formula, space group, functional, enthalpy of mixing ΔH_mix from the P3m1 end members NiCo₂Pd and NiCo₂Pt [meV per atom]
Co₄Ni₂PdPt, Pm, EAM (force field), 14.4